Computed values

When the (101) surface of LaSc5Zn4 (P4/mmm) (9.8 Å film) is calculated with r2SCAN, the ⟨dNN⟩ is 2.876 angstrom, the height difference between the highest and lowest nuclei in the film is 8.945 angstrom and the shortest nearest-neighbor distance is 2.747 angstrom. We ran r2SCAN+D3(BJ) on a 2D slab of bismuth indium telluride (BiIn₃Te₆) (P2₁/m) (1 layer) and found that its ⟨dNN⟩ is 2.857 angstrom, its vertical distance between the top and bottom atoms is 10.83 angstrom, its a is 4.241 angstrom and its unit cell dimension b is 12.52 angstrom.